DFT results

| Compound | System | Theory | Remark | Result |
|---|---|---|---|---|
| bare (0001) face of alpha-phase Al2O3 | ligand transfer O* + Hhfac → O-H* + hfac*, which hands hfac to a top Al atom (originally bonded to 3 O), 1.37 nm² cell | HSE06-D3(BJ)//r2SCAN+rVV10 | not checked against measurements; a barrierless path may exist; a higher saddle may lie on the way; a lower path may exist; the saddle covers only a later part of the step; the saddle may be that of another motion | forward activation energy, relative to the initial state (IS) 0.64 eV; transition-state energy vs. reactants at infinite separation -2.02 eV; max_(i<j) (Ej − Ei) along the reaction path 0.66 eV |
| Cl-covered pseudomorphic Si0.5Ge0.5(001)-2×1 with the in-plane lattice of Si, film strain −2.0% | reaction GeH4(g) + Cl* → H* + GeH3Cl(g) (exchange with a surface group; the two bonds swap partners) at a surface Si atom, 2.36 nm² cell | r2SCAN+rVV10 | not checked against measurements; one random arrangement of the alloy | Ea (relative to the adsorbed state) 1.53 eV; saddle-point energy relative to the separated reactants 1.41 eV; reverse barrier from the adsorbed products 1.21 eV; ΔE‡_overall, largest rise from any state to a subsequent one, desorption step included 1.53 eV |
| hydroxylated α-quartz SiO2(0001) with 9.7 geminal silanols per nm² | etch step (*O)2SiF2 + HF(g) → (*O)SiF3 + *OH (HF breaking the Si-O back bond), 1.44 nm² cell | r2SCAN+rVV10 | this method missed its lab check on barriers; a higher saddle may lie on the way | activation energy Ea, referenced to the adsorbed state 1.48 eV; transition-state energy vs. reactants at infinite separation 0.78 eV; transition-state energy relative to the final state, ETS − EFS 0.97 eV |
| amorphous Si3N4 surface with 4.3 NH2 nm⁻² and 4.3 NH nm⁻² | reaction ethanedithiol → C2H5S2* + H* (by S-H scission, opening one of the surface's Si-N bonds; ethanedithiol = 1,2-ethanedithiol), 1.16 nm² cell | HSE06-D3(BJ)//r2SCAN+rVV10 | r2SCAN+rVV10 missed its lab check on barriers; a lower path may exist; its edge-sharing tetrahedra may be unusually reactive; one patch of a glass that a learned potential made; the slab has a lower form | activation energy Ea referenced to the adsorbed state 0.60 eV; ETS − E(separated reactants) -0.33 eV |
| clean Si(001)-(2×1) apart from the reaction site | reaction Cl* + H* → HCl(g) (recombinative desorption) at the two atoms of one dimer (Si-Cl and Si-H), 2.36 nm² cell | r2SCAN+rVV10 | this method missed its lab check on barriers; no saddle was found | activation energy barrier (Ea) 2.92 eV |
| 4H-SiC(11-20), otherwise H-terminated | reaction H2O(g) → OH* + H* (dissociative adsorption; OH goes to the Si atom and H to the C atom) at two bonded surface atoms (bare Si and bare C), 1.07 nm² cell | ωB97M-V//r2SCAN+rVV10 | r2SCAN+rVV10 missed its lab check on barriers | Ea (relative to the adsorbed state) 0.19 eV; saddle-point energy relative to the separated reactants -0.92 eV; reverse barrier height Eb,rev 3.16 eV |
| amorphous HfO2 with 6.7 OH/nm² | reaction C6H5S* + H* → PhSH at a full inhibitor layer of benzenethiol (bound by PhSH + OH* → C6H5S* + H2O; 4.2 per nm²), 1.19 nm² cell | optB88-vdW//r2SCAN+rVV10 | r2SCAN+rVV10 missed its lab check on layers' densities and losses; one patch of a glass that a learned potential made | kinetic barrier 0.50 eV; energy of reaction to the adsorbed products 0.13 eV; reaction energy to the separated products 1.48 eV; energy required to desorb the gaseous product 1.35 eV |
| Ge(100)-(2×1) with two H per dimer, one on each dimer atom | reaction GeCl4 → GeCl3* + Cl*, 1.28 nm² cell | rev-vdW-DF2//r2SCAN+rVV10 | r2SCAN+rVV10 missed its lab check on barriers; from a constrained structure, not a true saddle | activation energy Ea referenced to the adsorbed state 0.86 eV; ETS − E(separated reactants) 0.54 eV |
| TiN(100) (clean surface) | reaction SiMe3Cl → C3H8ClSi* + H* (by C-H scission, with the H going to the surface's N; SiMe3Cl = chlorotrimethylsilane), 1.16 nm² cell | r2SCAN+rVV10 | this method missed its lab check on barriers; its electronic state is in doubt | activation energy Ea referenced to the adsorbed state 1.07 eV; ETS − E(separated reactants) 0.36 eV |
| clean (110)-oriented GaSb surface | reaction Be (adatom) + Ga (top layer) → Be (top layer) + Ga (adatom) (an adatom's exchange into the top layer), 1.58 nm² cell | HSE06-D3(BJ)//r2SCAN+rVV10 | not checked against measurements | activation energy barrier (Ea) 0.19 eV; reverse barrier height Eb,rev 0.88 eV |
| amorphous TiO2 with 4.1 OH per nm² | reaction O-H* + Ru(EtCp)(NC4H4) → O-Ru(EtCp)* + pyrrole (Ru(EtCp)(NC4H4) = (ethylcyclopentadienyl)(pyrrolyl)ruthenium), 1.46 nm² cell | rev-vdW-DF2//r2SCAN+rVV10 | r2SCAN+rVV10 missed its lab check on barriers; one patch of a glass that a learned potential made | activation energy Ea referenced to the adsorbed state 0.90 eV; ETS − E(separated reactants) -0.64 eV |
| H-covered AlN(000-1) surface | reaction Ga(C2H5)3(g) + H* → Ga(C2H5)2* + C2H6(g) (exchange with a surface group; the molecule's C atom bonds to the surface group's H atom, and the rest of the molecule stays on the surface) at a surface N atom, H on three top atoms in four, 1.00 nm² cell | HSE06-D3(BJ)//r2SCAN+rVV10 | not checked against measurements | Ea (relative to the adsorbed state) 1.29 eV; saddle-point energy relative to the separated reactants -0.75 eV; reverse barrier from the adsorbed products 0.96 eV |